{"compound": "ordered Cs₁.₅Rb₀.₅Se", "space_group": "No. 115", "method": "B3PW91", "atomic volume [Å3/atom]": 49.6}
{"compound": "B6NP4As", "space_group": "P3m1", "system": "at 2.5 GPa", "method": "r²SCAN", "atomic volume [Å3/atom]": 10.9}